p(2×2)-reconstructed Si(100) slab (initially adsorbate-free, tilted dimers) with HF added at an areal density of 6.8 nm⁻², recoil ejection of F from the surface, T = 0 K, cell area A = 1.18 nm², outward recoil ⊥ surface, outermost F bound to 1 surface Si | r2SCAN molecular dynamics (remark: not checked against measurements) | outward kinetic energy of escaped fluorine (estimated, 8.629 eV recoil): 0.11 eV | outward kinetic energy of escaped fluorine (estimated, 9.716 eV recoil): 1.66 eV